Computed values

Crystal & Symmetry & Case & Theory & P-wave modulus (AMSET input) [GPa] \\
\hline
stannite ZnAg$_2$SiSe$_4$ & I$\bar{4}$2m, No. 121 & temperature: 600, bands: hse06, carriers: holes, doping: 19 & strained cells' stresses (r2SCAN) & 81 \\
ZnBiSb & P41212 & temperature: 600, bands: hse06, carriers: electrons, doping: 19 & strained cells' stresses (r2SCAN) & 65 \\